First-principles data

With r2SCAN+rVV10, we obtain for Ca₃N₃NbO (R3m, #160) a magnetization M of 0.00 μ_B/atom. With DFT-r2SCAN, we obtain for cubic double perovskite AlO₆SbSr₂ a magnetization M of 0.00 μ_B/atom. Calculations on MgNY₃ (Pm3̄m, #221) with r2SCAN+rVV10 yield a magnetization M of 0.00 μ_B/atom. With DFT-r2SCAN, we obtain for Cs2BrClF2 (P4/mmm) a magnetization M of 0.00 μ_B/atom. Calculations on InMg (Pm3̄m, #221) with DFT-r2SCAN yield a magnetization M of 0.00 μ_B/atom. With r2SCAN+rVV10, we obtain for F₆NaScTl₂ (Fm3̄m, #225) a magnetization M of 0.00 μ_B/atom. With DFT-r2SCAN, we obtain for BeO₄PbSi (Cc, #9) a magnetization M of 0.00 μ_B/atom. Calculations on HIr₃Lu₃ (Pmmm, #47) with r2SCAN+rVV10 yield a magnetization M of 0.00 μ_B/atom. Calculations on B₃₀Ba₆Na₂₃ (P4mm, #99) with DFT-r2SCAN (remark: the magnetic order is undecided) yield a magnetization M of 0.01 μ_B/atom. Calculations on CdCrS₂ (I2₁2₁2₁, #24) with DFT-r2SCAN yield a magnetization M of 1.00 μ_B/atom. With DFT-r2SCAN, we obtain for BLiO₄Si (I4̄, #82) a magnetization M of 0.00 μ_B/atom. With optB86b-vdW, we obtain for Hg₂I₆Pb (P1, #1) a magnetization M of 0.00 μ_B/atom. Calculations on NaSnF (P4/mmm) with r2SCAN+rVV10 yield a magnetization M of 0.00 μ_B/atom. With DFT-HSE06, we obtain for Ga6S7 (P3m1) a magnetization M of 0.00 μ_B/atom. Calculations on Ge₂SnTe₃ (P3m1, #156) with rev-vdW-DF2 yield a magnetization M of 0.00 μ_B/atom. Calculations on La₃OSc (Pm3̄m, #221) with DFT-r2SCAN yield a magnetization M of 0.00 μ_B/atom. With r2SCAN+rVV10, we obtain for BiNbO₄ (Cc, #9) a magnetization M of 0.00 μ_B/atom. With DFT-r2SCAN, we obtain for MgNa₂S₄Sn (I4̄2m, #121) a magnetization M of 0.00 μ_B/atom. Calculations on BeCs₃I₅ (I4/mcm, #140) with DFT-r2SCAN yield a magnetization M of 0.00 μ_B/atom. With DFT-PBEsol, we obtain for CaCu2Ga2 (I4/mmm) a magnetization M of 0.00 μ_B/atom. Calculations on rock-salt NbC (Fm-3m) with r2SCAN+rVV10 yield a magnetization M of 0.00 μ_B/atom. With DFT-PBE, we obtain for BeNi₂Si (Fm3̄m, #225) a magnetization M of 0.00 μ_B/atom. With r2SCAN+rVV10, we obtain for Rb₂Se₂Te (Imm2, #44) a magnetization M of 0.00 μ_B/atom. Calculations on O₃RbSb (I4₁md, #109) with DFT-r2SCAN yield a magnetization M of 0.00 μ_B/atom. Calculations on kermesite (OS₂Sb₂) (P1̄, #2) with r2SCAN+D4 yield a magnetization M of 0.00 μ_B/atom. With DFT-r2SCAN, we obtain for O₆Ra₂SmTa (Fm3̄m, #225) (remark: 4f moments left out) a magnetization M of 0.00 μ_B/atom. Calculations on Ag₃BCs₂H₄ (P3m1, #156) with r2SCAN+rVV10 yield a magnetization M of 0.00 μ_B/atom. Calculations on N₃O₂ScTa₂ (Cmcm, #63) with DFT-r2SCAN yield a magnetization M of 0.00 μ_B/atom. Calculations on CrB-type RhTh with DFT-r2SCAN yield a magnetization M of 0.00 μ_B/atom. Calculations on LiCrS2 (P-3m1) with r2SCAN+rVV10 yield a magnetization M of 0.00 μ_B/atom. Calculations on Cl₆CsK₂Tb (R3, #146) with DFT-PBEsol (remark: 4f moments left out) yield a magnetization M of 0.00 μ_B/atom. Calculations on SbTi₃ (Pm3̄n, #223) with DFT-PBEsol yield a magnetization M of 0.00 μ_B/atom.